First-principles data

copper(I) vanadate in I-42m, #121
functional: DFT (PBE)
mean atomic volume: 11.9 Å^3/atom

sodium lithium niobium oxide NaLiNb2O6 in R3, #146
functional: PET-OMat-S (machine-learned potential)
mean atomic volume: 12.0 Å^3/atom

Fe-Pt-Ni compound FePtNi6 in P4/mmm, #123, -3% (001) biaxial strain
functional: EAM (force field)
mean atomic volume: 11.0 Å^3/atom

AlB2-type niobium diboride in P6/mmm, #191
functional: DFT (PBEsol)
elastic-constant Debye temperature TD: 886.5 K
observed: Debye temperature 606 K (calorimetric, low-temperature heat capacity)